Computed values

Formula & Symmetry & Case & Theory & Net magnetic moment [μB/atom] \\
\hline
PrCoGe3 & I4mm & - & SOGGA & 0.42 \\
Mn3Cu4Ge2 & P-62m & (10-10) surface, 17.9 Å film & HSE06 hybrid DFT & 1.33 \\
Cs2MoOCl5 & I4mm & (100) surface, 14.3 Å thick & r2SCAN meta-GGA & 0.11 \\
USi & Pnma & (010) surface, 3.5 Å film & GGA-PBEsol & 1.41 \\
Mn3CuO4 & Fmmm & - & GGA-PBEsol & 1.26 \\
KMnF4 & P21/c & (010) surface, 7.7 Å thick & GGA-PBEsol & 0.67 \\
H2MnOCl2 & Pnma & (100) surface, 4.4 Å thick & r2SCAN meta-GGA & 0.83 \\
Np4O4I3Br & I4mm & - & rev-vdW-DF2 & 1.33 \\